Calculated properties

- Si(111) with a full monolayer of Cl, one bound to each top Si atom, C atom (in C4H10AlO; bonded to 3 H and Al) of reacted AlMe2(OiPr) (split into C4H10AlClO (with Cl from the slab, with no bond to the surface) and CH3 (on Si)), surface concentration Γ = 0.87 nm⁻²: r2SCAN on r2SCAN+rVV10 geometries (remark: other products may be lower) Bader effective charge of carbon in the ground state -0.75 e, Bader charge of C with the core hole (hole charge included) -1.39 e, screening electrons gained by the adsorbate with the core hole (Bader count, which overstates charge transfer) 0.12
- hydroxylated m-HfO2(-111) with 2.3 terminal and 2.3 bridging OH groups per nm², band of the symmetric Hf-O stretch of OH bonded to two Hf (mixed with the bend of OH bonded to two Hf; Hf-O stretch of OH bonded to two Hf; 2 modes per cell) at the reacting site after the step O-H* + HfCl4 → O-HfCl3* + HCl, cell area 1.3 nm²: DFT (PBEsol) (remark: not checked against measurements; the product may have lower forms; less sure, as it couples to atoms that were held; rough, from few k-points) absolute IR intensity A per cell (E ∥ surface, both directions summed) 230 km/mol
- bare C54-phase TiSi2(001), surface Ti atom (bonded to H and 8 Si; level with the adsorbate-free surface's top heavy atom) beside intact adsorbed SiH(NMe2)3, surface concentration Γ = 0.64 nm⁻²: r2SCAN ΔSCF on r2SCAN+rVV10 geometries (remark: its lab check passed, but had no case like this; the thin slab distorts; the surface is metastable, as it has a lower form) XPS chemical shift of Ti 2p3/2 from the substrate component 0.47 eV, initial-state contribution to the substrate-referenced titanium 2p3/2 binding-energy shift 0.82 eV, core-hole screening contribution to the Ti 2p3/2 BE shift relative to the substrate signal -0.35 eV
- Q³ α-cristobalite SiO2(101) surface (4.9 SiOH nm⁻²), band of the O-H stretch of hydrogen-bonded OH bonded to Si (the lower in wavenumber of 2 such; one mode per cell) at the reacting site after the step O-H* + RuCpEt(CO)2 → O-Ru(C5H5)(CO)2* + C2H6, cell area 1.6 nm²: rev-vdW-DF2 (remark: such values missed their lab check in r2SCAN+rVV10; the product may have lower forms) wave number (harmonic) 3304 cm⁻¹
- HfZrO4 (space group Pc), La on Zr's site next to interstitial H, polar orthorhombic phase, Hf and Zr in alternate (001) planes, charge -1, spin 1/2, about C1 symmetry, nucleus: H with 1 O at 0.97 Å, 1 Hf at 2.36 Å, 1 Zr at 2.43 Å and 1 La at 2.94 Å, part of the defect, 2.43 Å from the atom with the most spin: DD-PBE0 on HSE06 geometries (remark: this charge is never the stable one) isotropic ¹H HFCC a_iso 4.72 MHz, T(¹H) (A∥ = A_iso + 2T) 2.37 MHz, Voronoi spin population of the atom 0.006 electrons
- Ti at the coincidence interface of Rh(111) with two sheets of graphene, one solute atom per 0.81 nm², matched at 13:16 surface cells, rotated by 13.9°, graphene strained by -1.6% and -1.6%: rev-vdW-DF2 (remark: not checked against measurements; an idealized interface, with no sites tried inside the graphene) minimum segregation energy over all sites, relative to a substitutional site in bulk Rh (negative if bound) -0.43 eV
- B2H6 on bare θ-phase TaN(0001) terminating in Ta, coverage 1.12 per nm², reacted: split into BH (on Ta), 3 × H (on Ta) and BH2 (on Ta), 5 B-H bonds opened: rev-vdW-DF2 (remark: the same calculation in r2SCAN+rVV10 missed its lab check; the surface is metastable, as it has a lower form) E_ads for reactive adsorption from the gas phase (negative if exothermic) -6.12 eV
- clean Ta(110) surface, Si atom (in ClSi; bonded to Cl, and to 4 Ta of the surface) of reacted Si2Cl6 (split into ClSi (on Ta), 5 × Cl (on Ta) and Si (on Ta)), surface concentration Γ = 0.81 nm⁻²: r2SCAN ΔSCF on r2SCAN+rVV10 geometries (remark: its lab check passed, but had no case like this; other products may be lower) binding energy of the Si 2p3/2 photoemission line (zero at the Fermi level, calibrated using one measured line) 98.87 eV
- alpha-aluminum oxide (space group R-3c), substitutional carbon impurity at the oxygen site complexed with a substitutional silicon impurity at the aluminum site (CO–SiAl), q = +1, S = 1, approximate C1 symmetry: PBEsol on HSE06 geometries sum of Al atomic spin populations 0.18 electrons, sum of C atomic spin populations 1.35 electrons, sum of O atomic spin populations 0.47 electrons, sum of Si atomic spin populations 0.01 electrons
- amorphous In-Ga-Zn oxide (In:Ga:Zn = 2:1:2), O atom (bonded to 3 In and 1 Zn at 1.96 to 2.45 Å), defect-free, quenched sample 7: HSE06 on r2SCAN geometries (remark: such values missed their lab check; a learned potential made the glass; the sign means little, as η is near 1) ¹⁷O quadrupole coupling constant (C_Q) -1.96 MHz
- anatase titanium dioxide (space group I41/amd), substitutional yttrium impurity at the titanium site (YTi), total magnetization (μB): 1 for q = 0, 0 for q = -1: DFT (r2SCAN) (remark: the same atoms are lower as another defect; such values missed their lab check) energy of the effective phonon mode at charge 0, 1D configuration coordinate for the 0/-1 transition 32 meV, lattice relaxation energy in charge state -1, starting from the relaxed structure of charge state 0 1.29 eV, Huang-Rhys parameter for charge state -1, from the relaxed geometry of charge state 0 30, energy of the effective phonon mode at charge -1, 1D configuration coordinate for the 0/-1 transition 38 meV, photoluminescence linewidth at 0 K for recombination of a conduction-band electron with the defect in charge state 0 0.58 eV
- gaseous Ni(EtCp)(OH), name: (ethylcyclopentadienyl)(hydroxo)nickel: binary-encounter-Bethe (BEB) theory on G0W0 levels//ωB97X-D3(BJ) (remark: not checked against measurements) total EI cross section (10 eV) 0.335 Å², total EI cross section (12 eV) 1.16 Å², total EI cross section (15 eV) 3.20 Å², total EI cross section (20 eV) 7.53 Å², total EI cross section (30 eV) 14.2 Å², total EI cross section (50 eV) 20.3 Å²